ZnIn2SiN4 in Pna21
functional: DFT (r2SCAN)
formation enthalpy: -0.50 eV atom⁻¹